Calculated properties

H₂(ads) → 2 H(ads) on Cp-covered Ir(111) (2.5 Cp nm⁻²), cell cross-section 1.61 nm^2 by harmonic transition-state theory on r2SCAN+rVV10//rev-vdW-DF2 (remark: the same calculation in rev-vdW-DF2 missed its lab check on clean surfaces' barriers; the saddle is mainly another motion than the bond's breaking) => log10 of the forward rate constant in s⁻¹ (200 °C) 10.5, log10 of the forward rate constant in s⁻¹ (300 °C) 10.7, log10 of the forward rate constant in s⁻¹ (400 °C) 10.9, log10 of the backward rate constant in s⁻¹ (300 °C, per site at unit coverages) 3.6, log10 of the reaction probability per collision from the gas (300 °C, if the layer doesn't block it) -1.5
elementary step Ru(CH₃C(O)CHC(CH₂)O)(acac)2* -> Ru(acac)2* + CH₃C(O)CHC(CH₂)O* over Ru(10-11), acac: acetylacetonate by harmonic transition-state theory on RPBE//rev-vdW-DF2 (remark: close to its periodic image, so may depend on the cell's size) => log10 of the forward rate constant in s⁻¹ (200 °C) 4.0, log10 of the forward rate constant in s⁻¹ (300 °C) 5.7, log10 of the forward rate constant in s⁻¹ (400 °C) 7.0
elementary step HCHO* → HCO* + H* on Cl-covered Rh(111) with 6.0 preadsorbed Cl atoms per nm², cell cross-section 1.01 nm^2 by harmonic transition-state theory on optB88-vdW//rev-vdW-DF2 (remark: the same calculation in rev-vdW-DF2 missed its lab check on clean surfaces' barriers) => log10 of the forward rate constant in s⁻¹ (200 °C) 9.9, log10 of the forward rate constant in s⁻¹ (300 °C) 10.2, log10 of the forward rate constant in s⁻¹ (400 °C) 10.5, log10 of the backward rate constant in s⁻¹ (300 °C, per site at unit coverages) 7.3